Calculations on Mg₂NiCo₂O₅ [P1̄] with r²SCAN+U yield a formation energy of -1.96 eV/atom. Calculations on BaBiO₂Cl [Cmcm] with r²SCAN+rVV10 yield a density of 6.39 g/cm³, an energy above competing phases of -62 meV/atom and a cohesive energy of 4.66 eV/atom.